First-principles data

HSE06 predicts that bismuth adatom on a free-standing trigonal-prismatic (2H) MoTe$_2$ monolayer (remark: lacks dispersion, which matters here; such sites, shapes and spins missed their lab check) has a distance from the Bi atom to its nearest neighbour, Te (charge 0) of 3.77 Å, a height of the Bi atom above the sheet's outer atomic plane (charge 0) of 3.17 Å and a Bader charge of the Bi atom (charge 0) of 0.06 e.